First-principles data

Q: What does SevenNet-0+D3(BJ) (machine-learned potential) give for Bi1 S1 Sb1 Te2 (space group No. 160)?
A: The lowest zone-center optical phonon frequency (negative if imaginary) is 35.98 cm-1.

Q: What does PW91 give for HfNiSi (space group F-43m) (-1.5% biaxial strain in the (001) plane)?
A: The lowest zone-center optical phonon frequency (negative if imaginary) is 241.4 cm-1.